Calculated properties

Al2NP (space group P-4m2, #115) by optB88-vdW (remark: doubtful: the average over energy may be far from the value at the Fermi level itself, and can even change the other way) → density of states within about 0.4 eV of the Fermi level 0.142 states/eV per atom
Mg5ZnO6 (space group R3, #146), aluminum dopant on a magnesium site (Al_Mg) (site 3 of 3), substituted fraction x = 1/20 by HSE06 hybrid DFT → theoretical widest gap near the Fermi level 4.312 eV, theoretical gap between filled and empty levels 0.000 eV
Ag2Cu5 (space group R-3m, #166) by EAM (force field) → elastic constant C44 37.35 GPa, Poisson's ratio (Hill average) 0.349, longitudinal speed of sound in a polycrystal 4.720 km/s, transverse speed of sound in a polycrystal 2.270 km/s, elastic Debye temperature 318.8 K
Cs4TeHI (space group I4mm, #107) by PET-OMat-S (machine-learned potential) → volume 49.5 Å³/atom
Rb2CaMgSb2 (space group P-4m2, #115), neutral vacancy on the calcium sublattice (V_Ca), 24-atom cell, chemical potentials of the pure elements by r2SCAN+D3(BJ)-ATM → defect formation energy 3.99 eV
tin(II) chloride (space group C2/m, #12), ultrathin sheet, number of layers: 2 by r2SCAN+rVV10 → electron affinity 3.68 eV
chalcopyrite copper gallium selenide (space group I-42d, #122), sodium dopant on a gallium site (Na_Ga), substituted fraction x = 1/10 by r2SCAN meta-GGA → substitution energy 0.60 eV
(11-20)-oriented Ba2IrNiZn6 surface (space group R-3m, #166), 9.9 Å slab by r2SCAN meta-GGA → theoretical band gap 0.00 eV
(0 1 0)-oriented cobalt pyrovanadate surface (space group C2/m, #12), 4.2 Å slab by HSE06 hybrid DFT → electron affinity 3.44 eV
CrPd4Au4 (space group I4/mmm, #139), neutral interstitial boron (B_i), 27-atom host supercell by r2SCAN meta-GGA (remark: not the ground state) → density of states within about 0.4 eV of the Fermi level 0.522 states/eV per atom, spin polarisation near the Fermi level 34.37 %, largest spin moment on one atom 3.581 μB
NiAg5Cu6Sn4 (space group Pm, #6), neutral vacancy on the silver sublattice (V_Ag) (site 4 of 5), 32-atom host supercell by DFT (PBEsol) → density of states within about 0.4 eV of the Fermi level 0.338 states/eV per atom
Mg14InGa (space group P4/mmm, #123), neutral interstitial nitrogen (N_i), 64-atom host supercell by r2SCAN+SOC (remark: doubtful) → density of states within about 0.4 eV of the Fermi level 0.344 states/eV per atom
AgCd2AlS4 (space group I-42m, #121), mercury dopant on an aluminum site (Hg_Al), substituted fraction x = 1/4 by r2SCAN meta-GGA (remark: doubtful: the moment doesn't fit the electron count, so bands are partly filled on this k-mesh) → theoretical widest gap near the Fermi level 1.456 eV, theoretical gap between filled and empty levels 0.000 eV
La2IrRh3Ga4 (space group P-4m2, #115), neutral interstitial nitrogen (N_i), 30-atom cell, chemical potentials of the pure elements by HSE06 hybrid DFT (remark: doubtful: it includes the strain energy of another functional's geometry) → defect formation energy 0.38 eV
PtSe4, antimony dopant on a platinum site (Sb_Pt) in a sheet, substituted fraction x = 1/4 by HSE06 hybrid DFT → work function 5.04 eV
Tm, (001) film, about 8 Å thick, with Zr for the outermost Tm by DFT (PBEsol) → theoretical band gap 0.00 eV
RhAsP (space group P2_1/c, #14) by HSE06+BSE → median energy of the optical transitions 3.343 eV
Nb4CuSi (space group P4/mcc, #124), silver dopant on a copper site (Ag_Cu), substituted fraction x = 1/8 by r2SCAN meta-GGA → lattice constant a 6.232 Å, lattice constant c 5.034 Å, mean distance from the doped site to its 10 nearest neighbours 2.705 Å, change in volume per atom 0.831 %
LaSc3Al8 (space group Cm) by DFT (PBEsol) → density of states within about 0.4 eV of the Fermi level 0.593 states/eV per atom
LaPdSi2 (space group Cmcm) by PET-OMat-S (machine-learned potential) → bulk modulus 100 GPa
AgSb2Te4 (space group R-3m), sheet, 2 layers by HSE06+D3(BJ) → theoretical band gap 0.00 eV
In2Ga4Te3S3, iodine dopant on a tellurium site (I_Te) (next to 3 Ga) in a sheet, substituted fraction x = 1/9 by DFT-LDA (remark: doubtful) → work function 4.41 eV
HfTaN2 (space group P-3m1, #164), tin dopant on a hafnium site (Sn_Hf), substituted fraction x = 1/9 by r2SCAN meta-GGA → density of states within about 0.4 eV of the Fermi level 0.333 states/eV per atom
(0 1 0)-oriented TaRh6Pt5 surface (space group Cmmm, #65), 17.4 Å slab by HSE06 hybrid DFT → theoretical band gap 0.00 eV